* KMgPO4·6H2O (space group Pmn2_1): r2SCAN+rVV10 average Bader charge of K 0.90 e, average Bader charge of Mg 1.78 e, average Bader charge of H 0.64 e, average Bader charge of P 3.86 e, average Bader charge of O -1.43 e
* GeSb2Te4 (space group R3m): r2SCAN+rVV10 average Bader charge of Ge 0.37 e, average Bader charge of Sb 0.57 e, average Bader charge of Te -0.38 e
* BaAg6As2 (space group P4/mmm): r2SCAN meta-GGA average Bader charge of Ba 1.36 e, average Bader charge of Ag 0.00 e, average Bader charge of As -0.70 e
* La2Sb2TeS (space group P4mm): r2SCAN+rVV10 average Bader charge of La 1.71 e, average Bader charge of Sb -0.49 e, average Bader charge of Te -1.12 e, average Bader charge of S -1.32 e
* Y2ScPd2 (space group P4/mbm): r2SCAN meta-GGA average Bader charge of Y 1.57 e, average Bader charge of Sc 0.92 e, average Bader charge of Pd -2.03 e
* CsKMo3O10 (space group P-1): r2SCAN meta-GGA average Bader charge of Cs 0.92 e, average Bader charge of K 0.90 e, average Bader charge of Mo 2.77 e, average Bader charge of O -1.01 e
* Mn2RuRh9 (space group P4/mmm): r2SCAN meta-GGA average Bader charge of Mn 0.90 e, average Bader charge of Ru 0.25 e, average Bader charge of Rh -0.23 e
* Ac3Pa2N5S2 (space group I4/mmm): r2SCAN meta-GGA average Bader charge of Ac 2.10 e, average Bader charge of Pa 2.51 e, average Bader charge of N -1.71 e, average Bader charge of S -1.37 e
* Sr4Zn3Si5 (space group P-6m2): r2SCAN meta-GGA average Bader charge of Sr 1.38 e, average Bader charge of Zn -0.25 e, average Bader charge of Si -0.95 e
* Fe2PtGa (space group P4/mmm): r2SCAN meta-GGA average Bader charge of Fe 0.43 e, average Bader charge of Pt -1.26 e, average Bader charge of Ga 0.40 e
* Ta3NbPt (space group P2_1/m): r2SCAN meta-GGA average Bader charge of Ta 0.41 e, average Bader charge of Nb 0.24 e, average Bader charge of Pt -1.48 e
* V2Rh3Pt3 (space group Pmmm): r2SCAN meta-GGA average Bader charge of V 1.35 e, average Bader charge of Rh -0.25 e, average Bader charge of Pt -0.65 e
* YTiNi (space group P4/nmm): r2SCAN meta-GGA average Bader charge of Y 1.37 e, average Bader charge of Ti 1.05 e, average Bader charge of Ni -2.43 e
* C16H11NO2 (space group P-1): r2SCAN+rVV10 average Bader charge of C 0.17 e, average Bader charge of H 0.07 e, average Bader charge of O -1.17 e, average Bader charge of N -1.24 e
* TiFe4Rh (space group F-43m): r2SCAN meta-GGA average Bader charge of Ti 1.45 e, average Bader charge of Fe -0.15 e, average Bader charge of Rh -0.85 e
* Tl2HgI2Br2 (space group Ama2): r2SCAN+rVV10 average Bader charge of Tl 0.66 e, average Bader charge of Hg 0.54 e, average Bader charge of I -0.37 e, average Bader charge of Br -0.56 e